First-principles data

LaRu$_{2}$In$_{2}$B (P4/mmm) by HISS → average DOS within approximately ±0.4 eV of the Fermi level 0.269 states/eV per atom
CaMg$_{5}$Ag$_{2}$ (010) surface (Immm), 8.7 Å thin film by optB88-vdW (remark: doubtful) → average DOS within approximately ±0.2 eV of the Fermi level 0.571 states/eV per atom
LaPd$_{7}$As$_{2}$ (100) surface (I4/mmm), 8.3 Å thin film by PBEsol → γ$_{surf}$ 1.2 J/m2
Hf$_{2}$TiNbN$_{4}$ (11$\bar{2}$0) surface (R3m), 7.8 Å thin film by HSE06 → average DOS within approximately ±0.2 eV of the Fermi level 0.347 states/eV per atom
ordered Cs$_{1.5}$Rb$_{0.5}$Te (P$\bar{4}$m2), bromine substitutional on tellurium ($\mathrm{Br_{Te}}$), site fraction 1/8 by PBEsol (remark: doubtful) → net spin magnetisation per cell 0.250 μ_B, largest on-site spin moment 0.008 μ_B
CdGa$_{2}$SnO$_{6}$ (C2/c), antimony substitutional on tin ($\mathrm{Sb_{Sn}}$), site fraction 1/4 by PET-OMat-S (machine-learned potential) → substitution energy 1.0 eV
Y$_{2}$Ni$_{4}$CuAs$_{3}$ (P$\bar{4}$m2), neutral nickel-on-arsenic antisite defect ($\mathrm{Ni_{As}}$) (5-fold site), 30-atom supercell by PBEsol (remark: doubtful: the average over energy may be far from the value at the Fermi level itself, and can even change the other way) → average DOS within approximately ±0.4 eV of the Fermi level 0.641 states/eV per atom
ZrTiSi (100) surface (P4/nmm), 9.4 Å thin film by LDA → average DOS within approximately ±0.2 eV of the Fermi level 1.207 states/eV per atom
SrAu2Cu (R-3m) by PBEsol → elastic-constant Debye temperature T$_{D}$ 197.6 K
VS (Pnma), (110) surface, 8.3 Å film by PET-OMat-S (machine-learned potential) (remark: doubtful: the cells may differ in a second way, such as a distortion that only some of them made, so their differences needn't come from the stated change) → γ$_{surf}$ 1.2 J/m2
GaAl$_{4}$PAs$_{4}$ (010) surface (Cm), 4.0 Å thin film by r²SCAN → conduction band minimum below the vacuum level 3.6 eV
Be$_{12}$Ti (I4/mmm), hafnium substitutional on titanium ($\mathrm{Hf_{Ti}}$), site fraction 1/4 by SCAN (remark: doubtful: it includes the strain energy of another functional's geometry) → substitution energy 0.0 eV